DFT results

- monoclinic PrAs2 (praseodymium diarsenide) (No. 14): r2SCAN bulk elastic modulus 70 GPa
- Mg4Pd15Sn (P4/mmm): r2SCAN first-neighbor distance r(Mg–Pd) 2.77 Å, nearest-neighbour spacing d(Pd–Pd) 2.77 Å, first-neighbor distance r(Pd–Sn) 2.80 Å
- Rb3U2PuO9 (P3m1): r2SCAN+U theoretical band-gap energy 1.47 eV
- tetragonal Fe5ZnGa2 intermetallic (No. 139): r2SCAN average interband dielectric loss factor ε″ over the 800–2500 nm band 42
- orthorhombic calcium niobium nitride (CaNb2N4) (No. 63): r2SCAN shifted to the HSE06 gap theoretical absorption onset energy minus bandgap 0.63 eV, direct optical absorption onset E_onset at 10 μm⁻¹ 2.10 eV, absorption coefficient at 589 nm from direct transitions 10 per μm, ideal solar cell efficiency η (thickness L = 0.5 μm, direct absorption) 15.8 %
- cubic strontium zirconate: r2SCAN + spin-orbit coupling depth of the split-off band below the valence-band maximum 0.018 eV, spin splitting ΔE_VB 0.00 meV, valence-band spin-splitting coefficient α 0.00 eV Å, spin-orbit split-off energy of the conduction band 0.075 eV, magnitude of the conduction-band spin splitting 0.00 meV
- orthorhombic LaCuZnAl2 intermetallic (No. 44): r2SCAN Re ε_r at 633 nm wavelength -1.2, absorptive part ε_2 of the complex permittivity for 633 nm light 22
- tetragonal Ti8Cu3Ag intermetallic (No. 123): r2SCAN product of resistivity and electron mean free path along the least favourable axis 34.9 ×10⁻¹⁶ Ω m²